Compound	Symmetry	Functional	Remark	Net magnetic moment [μB per atom]
LiPtCu<sub>6</sub>	Fm-3m, cubic	r²SCAN	-	0.00
Tl2Ni2(SO4)3	P213	r²SCAN+U	the magnetic order is undecided	0.00
diselenium pentoxide	P2<sub>1</sub>/c, monoclinic	r²SCAN+D4	-	0.00
Sc<sub>3</sub>N<sub>2</sub>Se	P6<sub>3</sub>/mmc, hexagonal	r²SCAN	-	0.00
CoFe<sub>2</sub>S<sub>4</sub>	Imma, orthorhombic	r²SCAN	-	0.06
GaZr2TaO8	P-1	r²SCAN	-	0.00
Ge<sub>9</sub>O<sub>3</sub>N<sub>10</sub>	P6<sub>3</sub>, hexagonal	r²SCAN	-	0.00
HfW<sub>2</sub>N<sub>4</sub>	Pbcn, orthorhombic	r²SCAN	-	0.00
lanthanum diselenide	P4/nmm, tetragonal	vdW-DF-cx	-	0.00
Cs-Al-Bi compound Cs3AlBi2	P21/c	r²SCAN+rVV10	-	0.00
magnesium antimonide	P-3m1, trigonal	r²SCAN	-	0.00
La4Ti2W7O27	Cmmm	r²SCAN	the magnetic order is undecided	0.03
CdIn<sub>3</sub>SnP<sub>5</sub>	C222<sub>1</sub>, orthorhombic	r²SCAN+rVV10	-	0.00
lead chlorobromide	Pnma, orthorhombic	r²SCAN	-	0.00
Hf<sub>2</sub>Ta<sub>2</sub>CN<sub>3</sub>	R-3m, rhombohedral	r²SCAN	-	0.00
La<sub>3</sub>Mg<sub>2</sub>P<sub>2</sub>S<sub>2</sub>	R-3m, rhombohedral	r²SCAN+rVV10	-	0.00